crystal & case & functional & remark & result \\
\hline
hydroxylated monoclinic HfO$_2$($\bar{1}$11) with terminal and bridging OH densities of 2.3 and 2.3 nm⁻² respectively & band of the wag of CH2 bonded to two C (mixed with the bend of CH bonded to two C and Ru; C-C stretch of CH bonded to two C and Ru; one mode per cell) at the reacting site after the step O-H* + Ru(EtCp)(dmpd) → O-Ru(EtCp)* + Hdmpd (dmpd = 2,4-dimethylpentadienyl), A$_{cell}$ = 1.3 nm² & PBEsol & such values missed their lab check in r2SCAN+rVV10; the product may have lower forms & harmonic wavenumber 1294 cm-1 \\
β-phase Si$_3$N$_4$ (0001) surface with areal densities of 6.0 NH$_2$/nm² and 6.0 NH/nm² & band of the wag of NH2 bonded to Hf and Si (mixed with the rock of NH2 bonded to Si; the 3rd highest in wavenumber of 4 such; one mode per cell) at the reacting site after the step N-H* + HfBr4 → N-HfBr3* + HBr, A$_{cell}$ = 1.5 nm² & PBEsol & such values missed their lab check in r2SCAN+rVV10; the product may have lower forms & harmonic wavenumber 863 cm-1 \\
beta-carborundum & C$_{Si}$–H$_{i}$ center, 3C polytype, charge 0, C3v symmetry, local vibrational mode: the 3rd highest of 5, mostly of atoms other than the defect's H and C, degenerate, in a phonon gap & RPBE at r2SCAN's lattice & its lab check passed, but had no case like this & harmonic wavenumber 715 cm-1 \\
α-cristobalite SiO$_2$(101) with a single-silanol density of 4.9 nm⁻² & band of the O-H stretch of weakly hydrogen-bonded OH bonded to Si (the higher in wavenumber of 2 such; 2 modes per cell) at the reacting site before the step O-H* + SiMe2(NMe2)2 → O-SiMe(NMe2)2* + CH4, A$_{cell}$ = 1.6 nm² & PBEsol & such values missed their lab check in r2SCAN+rVV10 & harmonic wavenumber (intensity-weighted mean) 3589 cm-1 \\
Si(001)-2×1 with adsorbed H on all spectator sites & band of the Si-H stretch of SiH3 bonded to Si (mixed with the Si-H stretch of SiH3 bonded to C; one mode per cell) at the reacting site after the step Si2H6(g) → SiH3* + SiH3* (at the two atoms of one dimer (bare Si and bare C)), A$_{cell}$ = 2.4 nm² & rev-vdW-DF2 & the product may have lower forms & harmonic wavenumber 2135 cm-1 \\
clean Ru(0001) & band of the rock of CH3 bonded to C (mixed with the Ru-O stretch of O bonded to C and Ru; skeletal bend at C bonded to two C, O and Ru; the lower in wavenumber of 2 such; one mode per cell) at the reacting site after the step Cu(acac)2 → Cu(acac)* + acac*, A$_{cell}$ = 1.0 nm² & r2SCAN+rVV10 & such values missed their lab check in r2SCAN+rVV10; the product may have lower forms & harmonic wavenumber 556 cm-1; harmonic wavenumber with D in place of H 500 cm-1 \\
amorphous InGaZnO$_4$ surface model (OH coverage = 6.9 nm⁻²) & band of the bend of OH bonded to Ga (the higher in wavenumber of 2 such; one mode per cell) at the reacting site before the step O-ZrCl3* + H2O → O-ZrCl2(OH)* + HCl (earlier: ZrCl4 binds at O-H and loses Cl as HCl), A$_{cell}$ = 1.2 nm² & PBEsol & such values missed their lab check in r2SCAN+rVV10; one small patch, and a learned potential made the glass; other bonds also changed, which the equation doesn't show & harmonic wavenumber 1041 cm-1 \\
hydroxylated hexagonal La$_2$O$_3$(0001) with 10.0 × 10¹⁴ OH per cm² & band of the La-O stretch of O bonded to Hf and three La (the higher in wavenumber of 2 such; one mode per cell) at the reacting site after the step O-H* + O-HfCl3* → (O)2HfCl2* + HCl (earlier: HfCl4 binds at O-H and loses Cl as HCl), A$_{cell}$ = 1.2 nm² & rev-vdW-DF2 & such values missed their lab check in r2SCAN+rVV10; one of several forms of this termination; the product may have lower forms; less sure, as it couples to atoms that were held & harmonic wavenumber 414 cm-1 \\